First-principles data

PBEsol+DMFT gives Cs2NiTeO6 [#164] (at 8 GPa) a long-time d-shell moment in the paramagnet (maximum over sites) of 0.037 Bohr magnetons and a maximum short-time (τ = 0) d-shell moment of 1.174 Bohr magnetons. PET-OMat-S (machine-learned potential) predicts that NbCo4Ge3 [#139] has a heat of formation of -0.13 eV/atom. HSE06 gives Ag2Sn2SiGeSe8 [#5] (-1% equibiaxial strain in (010)) a N(E) within ~0.4 eV of E_F of 0.351 states/eV per atom. r2SCAN gives HfRuGe [Pnma] (+1% biaxial strain in the (100) plane) a maximum first-shell bond length around ruthenium of 2.549 Å and a relative change in the (100) interplanar spacing of -0.843 %. PBEsol predicts that ZrTiO4 [P2/c] has a mean atomic volume of 10.4 A^3/atom. BEEF-vdW gives Ir3Co13 [Cmm2] a N(E) within ~0.4 eV of E_F of 1.099 states/eV per atom, a spin polarisation near the Fermi level of -26.30 % and a largest atomic spin magnetic moment of 1.730 Bohr magnetons. PBEsol predicts that Mg3Si2GeP6 [#5] has a heat of formation of -0.30 eV/atom. MS0 gives NaGaW2O8 [P-3m1] an electron band mass of 2.34 m_0. PET-OMat-S+D3(BJ) (machine-learned potential) gives Cd3Hg5O8 [#1] (at 4 GPa) a mean atomic volume of 14.3 A^3/atom. PET-MAD-S 1.6+D3(BJ) (machine-learned potential) predicts that K2TeI6 [R-3] (remark: without LO-TO splitting) has a highest optical phonon frequency at Γ of 162 cm^-1. PET-OMat-S (machine-learned potential) predicts that NaLa2TlSe4 [#10] has a G_H of 17.91 GPa, a Young's modulus E in the Hill approximation of 45.52 GPa, a Hill-averaged Poisson ratio of 0.271, an isotropic aggregate V_P of 3.231 km s⁻¹, a speed of sound (shear waves, polycrystal) of 1.811 km s⁻¹ and a θ_D^el of 190.6 K. GLLB-SC gives baddeleyite-type TiO2 (remark: doubtful) an electron band mass of 2.55 m_0. Measurements on TiO2 (anatase, I41/amd) find an electron mass of 1 m_e (smallest effective mass, slightly oxygen-deficient).